Computed values

Formula & Functional & Remark & Segregation energy referenced to the solute's lowest-energy site in bulk Ir (negative values favor segregation) [eV] \\
\hline
O grain boundary diffusion along the Σ9 (221)[1$\bar{1}$0] symmetric tilt boundary in fcc Ir & RPBE & the same calculation in r2SCAN missed its lab check & -0.86 \\